First-principles data

| Crystal | Method | Remark | Migration energy of the Ge–vacancy pair on Cu sites [eV] |
|---|---|---|---|
| Ge diffusion in bulk Cu | RPBE | the same calculation in r2SCAN missed its lab check | 0.68 |